Computed values

| crystal | space group | system | theory | remark | result |
|---|---|---|---|---|---|
| orthorhombic IrPTe | Pca21 | - | PBEsol | without LO-TO splitting | maximum zone-center phonon frequency (no LO-TO splitting) 399 cm⁻¹ |
| tetragonal Sc4Gd | I4/mmm | - | MACE-MPA-0 (machine-learned potential) | not the ground state | elastic stiffness c44 37.01 GPa; Poisson's ratio ν_H in the Hill approximation 0.282; aggregate compressional wave velocity V_P 4.251 km/s; polycrystalline shear wave velocity 2.343 km/s; Debye temperature from elastic constants 261.6 K |
| cubic AgCa2Sb | Fm-3m | - | PBEsol | - | polycrystalline shear modulus in the Voigt-Reuss-Hill approximation 27.63 GPa; E_Hill 68.95 GPa; elastic stiffness c11 81.09 GPa; elastic stiffness c12 27.77 GPa; elastic stiffness c44 28.30 GPa; Poisson's ratio ν_H in the Hill approximation 0.248 |
| Rh2Cu3 | R-3m | - | r2SCAN | - | ρ_0λ averaged over transport directions 9.296 10⁻¹⁶ Ω m²; ρλ figure of merit for basal-plane transport 10.24 10⁻¹⁶ Ω m²; ρλ product along [001] 7.842 10⁻¹⁶ Ω m² |
| InGa2Te2Se | Cm | -1.5% biaxial strain in the (001) plane | r2SCAN+D3(BJ) | without LO-TO splitting | maximum zone-center phonon frequency (no LO-TO splitting) 284 cm⁻¹ |
| orthorhombic Pd2TaTiSi2 | Amm2 | on the lattice of TiTaNi2Si2 | PBEsol | - | density of states within about 0.2 eV of the Fermi energy 0.593 states/eV per atom |
| Hf2ZnN | R-3m | +2.4% biaxial strain in the (0001) plane, other dimensions held | MS-B86bl | doubtful | mean Fermi speed 4.687 10⁵ m/s |
| hexagonal Al3NiTa2 | P63/mmc | - | EAM (force field) | doubtful: it relaxed to a cell whose proportions differ from the given one's by over 8% | compression modulus 123 GPa |